First-principles data

formula, method, adiabatic detrapping energy of the first captured electron [eV], first-electron relaxation energy [eV], effective correlation energy U [eV]
complex of magnesium and an adjacent fourfold-coordinated vacancy in HfO2 with Δμ(O) set to −2 eV, "VASP (PBEsol, Makov-Payne)", 1.08, 1.09, 0.394